Simulation summary

compound & symmetry & case & method & remark & result \\
\hline
sinoite (disilicon dinitride oxide) & - & Zn_Si, charge state -1, total spin 1/2, approximate point group C1 & HSE & - & N↑ − N↓ summed over all N atoms 0.93 electrons; N↑ − N↓ summed over all O atoms 0.05 electrons; N↑ − N↓ summed over all Si atoms 0.01 electrons; N↑ − N↓ summed over all Zn atoms 0.02 electrons \\
beta-trisilicon tetranitride & - & V_N, net charge +2, electron spin 1/2, host N site with 3 bonds to Si averaging 1.73 Å, symmetry close to Cs & PBEsol on HSE06 geometries & this charge is never the stable one & N↑ − N↓ summed over all N atoms 0.39 electrons; N↑ − N↓ summed over all Si atoms 0.61 electrons \\
α-quartz SiO2 & P3221 & N on O's site next to N on O's site, charge +1, spin 1/2, about C1 symmetry & HSE & - & N↑ − N↓ summed over all N atoms 0.91 electrons; N↑ − N↓ summed over all O atoms 0.07 electrons; N↑ − N↓ summed over all Si atoms 0.02 electrons \\